First-principles data

added fluorine atom in amorphous Ti₄₂Si₈N₅₀, avg. over cells, w/o ZPE | PBEsol on rescaled r2SCAN geometries (remark: not checked against measurements; a most stable site has a host atom moved to another place, and a lower one may have been missed; for H in metallic glasses such barriers are mostly above the measured ones; a learned potential made the glass) | Ea for diffusion: 2.54 eV
first transition state in the aqueous cleavage of the B-N bond of B(NH2)(OH)-NHB(NH2)2 (a cluster model of boron nitride) by F⁻, 3 further explicit waters, etchant at 1 mol/L, associative path; at this point: B-F forms | ωB97M-V/SMD//B3LYP-D4 | WBI(B–N_leaving): 0.94 | intrinsic atomic orbital (IAO) charge on the B center: 0.81 e | leaving N atom charge (IAO): -0.85 e | WBI(B–F, forming): 0.31
product adduct of the vapor-phase abstraction step WF₆ + SiH₃ → WF₅ + SiH₃F, spin multiplicity 2 | ωB97X-D3(BJ) | entropy with respect to the infinitely separated reactants (298 K, 1 bar): -111.1 J/(mol K) | Σq_Hirshfeld (atoms of reactant 1): -0.29 e | spin density summed over the first reactant's atoms: 1.00
H atom transfer from adsorbed CH₃CHCHC to the Si-terminated NbSi₂(10-12) surface, leaving CH₂CHCHC* | r2SCAN+rVV10//rev-vdW-DF2 (remark: the same calculation in rev-vdW-DF2 missed its lab check) | Ea from the adsorbed reactant: 1.40 eV
the gas-phase ion-pair formation e⁻ + SiH2Ph → SiH2⁻ + Ph⁺ + e⁻ | r2SCAN-D4//ωB97X-D3(BJ) (remark: not checked against measurements) | reaction threshold energy from thermochemistry at 0 K: 10.27 eV
hydroxylated (101) face of α-cristobalite SiO₂ with 4.9 OH nm⁻² present as single silanols, band of the O-H stretch of weakly hydrogen-bonded OH bonded to Si (one mode per cell) at the reacting site after the step O-MoCl4* + H2O → O-MoCl3(OH)* + HCl (earlier: MoCl5 binds at O-H and loses Cl as HCl), A_cell = 1.6 nm² | r2SCAN+rVV10 (remark: such values missed their lab check in r2SCAN+rVV10; the product may have lower forms) | harmonic frequency: 3582 cm-1 | ν̃_harm with H replaced by ²H: 2607 cm-1
amorphous indium zinc oxide with an atomic In:Zn ratio of 1:5, In atom (neighbours O at 2.09, 2.10, 2.13, 2.15 and 2.32 Å; nearest metal Zn at 2.90 Å; 4.39 Å from the defect) at interstitial H (charge 0; as H on metal; nearest metals Zn at 1.7 Å, Zn at 2.2 Å, Zn at 2.6 Å, In at 2.6 Å and Zn at 2.6 Å) | r2SCAN meta-GGA (remark: a learned potential made the glass; this method's Ga and In couplings were 30 to 70% too small in two measured radicals; the isotropic part lacks core polarization; this form is never the stable one in HSE06) | ¹¹⁵In Fermi contact hyperfine coupling: 61.8 MHz | A_min(¹¹⁵In) (hyperfine principal value of smallest magnitude): 57.3 MHz | principal ¹¹⁵In hyperfine coupling constant of intermediate magnitude: 57.6 MHz | ¹¹⁵In hyperfine interaction along the principal axis of strongest coupling: 70.6 MHz
gas-phase dissociative ionization e⁻ + Ge(OMe) → Ge + OCH3⁺ (rearranged) + 2 e⁻ | ωB97M-V//ωB97X-D3(BJ) (remark: not checked against measurements; an atom's spin-orbit lowering may be too small) | reaction threshold energy from thermochemistry at 0 K: 10.79 eV